Q: What does r²SCAN+rVV10 give for the (0001) surface of LaPdSb (space group P63/mmc) (ending in half a plane of La over PdSb)?
A: The mean in-plane tensile surface stress is 0.0 N/m.

Q: What does r²SCAN+rVV10 give for the (100) surface of TlAlI4 (space group P21/c) (ending in 2 I over Tl)?
A: The mean in-plane tensile surface stress is 0.2 N/m.

Task: estimate the r2SCAN meta-GGA result for a tetragonal BaMg$_2$Si$_2$(103) slab (space group I4/mmm) (terminated by Mg over Si).
Answer: mean in-plane tensile surface stress 1.0 N/m

Q: What does r²SCAN+rVV10 give for a rhombohedral NaGdSe$_2$(10-14) slab (space group R-3m) (terminated by NaGdSe$_2$ over NaGdSe$_2$)?
A: The mean in-plane tensile surface stress is 0.6 N/m.

Q: What does r²SCAN+U give for an orthorhombic BaY$_2$NiO$_5$(011) slab (space group Immm) (terminated by half a plane of Ba over O)?
A: The mean in-plane tensile surface stress is 1.5 N/m.

Q: What does r2SCAN meta-GGA give for an orthorhombic HoZn$_3$(100) slab (space group Pnma) (terminated by Zn over Zn)?
A: The mean in-plane tensile surface stress is 0.0 N/m.

Task: estimate the r²SCAN+rVV10 result for the (011) surface of CsSmZnTe3 (space group Cmcm) (ending in Zn over 2 Te) (remark: 4f levels left out).
Answer: mean in-plane tensile surface stress 0.2 N/m

Q: What does r2SCAN meta-GGA give for a tetragonal Cu$_4$Si(101) slab (space group I4/m) (terminated by Cu over Cu and Si)?
A: The mean in-plane tensile surface stress is 1.5 N/m.

Task: estimate the r2SCAN meta-GGA result for a monoclinic Zr$_2$Ti$_2$N$_3$(31-1) slab (space group C2/m) (terminated by Ti over Zr$_2$N$_3$).
Answer: mean in-plane tensile surface stress 3.2 N/m

Q: What does r2SCAN meta-GGA give for a cubic CuAl$_2$O$_4$(111) slab (space group Fd-3m) (terminated by half a plane of Al over Cu)?
A: The mean in-plane tensile surface stress is 0.7 N/m.

Task: estimate the r2SCAN meta-GGA result for a cubic Ru$_3$Sn$_7$(110) slab (space group Im-3m) (terminated by half a plane of Sn over Ru).
Answer: mean in-plane tensile surface stress 0.3 N/m

Q: What does r²SCAN+rVV10 give for a monoclinic CsAuCl$_4$(10-1) slab (space group C2/c) (terminated by Cl over Cl and CsAu)?
A: The mean in-plane tensile surface stress is 0.2 N/m.

Task: estimate the r2SCAN meta-GGA result for the (001) surface of NiB (space group I41/amd) (ending in Ni over B).
Answer: mean in-plane tensile surface stress 2.3 N/m

Q: What does r2SCAN meta-GGA give for a rhombohedral Sc$_2$GeS(0001) slab (space group R-3m) (terminated by half a plane of S over Sc)?
A: The mean in-plane tensile surface stress is -1.4 N/m.

Q: What does r2SCAN meta-GGA give for a layered perovskite NaYTiO$_4$(100) slab (space group Pbcm) (terminated by Na over O)?
A: The mean in-plane tensile surface stress is 0.5 N/m.

Q: What does r2SCAN meta-GGA give for an orthorhombic YIrSn(100) slab (space group Pnma) (terminated by Y over Sn)?
A: The mean in-plane tensile surface stress is 1.4 N/m.

Q: What does r2SCAN meta-GGA give for a monoclinic Zn$_2$Ge$_3$O$_8$(100) slab (space group C2/m) (terminated by Zn over 4 O)?
A: The mean in-plane tensile surface stress is -2.3 N/m.

Q: What does r2SCAN meta-GGA give for the (0001) surface of Ba6Os2ON6 (space group R-3) (ending in Ba3OsN3 over O)?
A: The mean in-plane tensile surface stress is 0.5 N/m.

Q: What does r2SCAN meta-GGA give for an orthorhombic Tb$_3$Tl$_5$(110) slab (space group Cmcm) (terminated by Tl over Tb)?
A: The mean in-plane tensile surface stress is 1.1 N/m.

Q: What does r2SCAN meta-GGA give for a monoclinic K$_3$Ho(PO$_4$)$_2$(100) slab (space group P2$_1$/m) (terminated by half a plane of K over O)?
A: The mean in-plane tensile surface stress is 0.2 N/m.

Task: estimate the r²SCAN+rVV10 result for a trigonal InSiS$_3$(10-13) slab (space group P-31m) (terminated by S over S, half a plane of Si, S, In, S and S).
Answer: mean in-plane tensile surface stress 0.2 N/m

Task: estimate the r2SCAN meta-GGA result for an orthorhombic Ti$_3$VC$_2$(010) slab (space group Imma) (terminated by Ti over TiVC$_2$).
Answer: mean in-plane tensile surface stress 1.3 N/m

Task: estimate the r2SCAN meta-GGA result for an orthorhombic Mg$_5$In$_2$(021) slab (space group Ibam) (terminated by Mg over Mg and MgIn$_2$).
Answer: mean in-plane tensile surface stress 0.9 N/m

Task: estimate the r²SCAN+rVV10 result for a tetragonal BaAl$_2$Te$_4$(110) slab (space group P4/nbm) (terminated by half a plane of Ba over Te).
Answer: mean in-plane tensile surface stress -0.1 N/m

Q: What does r²SCAN+rVV10 give for a monoclinic SrRhSb(001) slab (space group P2$_1$/c) (terminated by Rh over Sr)?
A: The mean in-plane tensile surface stress is 0.5 N/m.

Q: What does r2SCAN meta-GGA give for an orthorhombic CoGe(101) slab (space group Pnma) (terminated by Ge over Ge and 2 Co)?
A: The mean in-plane tensile surface stress is 2.5 N/m.

Task: estimate the r²SCAN+rVV10 result for the (100) surface of Y6Ge2Te3S (space group C2/m) (ending in Y over GeTe).
Answer: mean in-plane tensile surface stress 1.1 N/m

Task: estimate the r2SCAN meta-GGA result for the (010) surface of Nb2BN (space group Cmcm) (ending in N over Nb).
Answer: mean in-plane tensile surface stress 4.1 N/m

Q: What does r2SCAN meta-GGA give for a rhombohedral K$_2$SrCr$_2$O$_8$(0001) slab (space group R-3m) (terminated by K over 3 O)?
A: The mean in-plane tensile surface stress is 0.3 N/m.

Q: What does r2SCAN meta-GGA give for an orthorhombic Pd$_5$In$_3$(201) slab (space group Pbam) (terminated by Pd$_2$In over PdIn)?
A: The mean in-plane tensile surface stress is 2.5 N/m.

Task: estimate the r2SCAN meta-GGA result for a tetragonal ZrSnTe(101) slab (space group P4/nmm) (terminated by Te over Sn).
Answer: mean in-plane tensile surface stress 2.4 N/m

Task: estimate the r2SCAN meta-GGA result for a tetragonal Ba$_3$RuO$_7$(100) slab (space group P4/mbm) (terminated by Ba over O).
Answer: mean in-plane tensile surface stress 1.2 N/m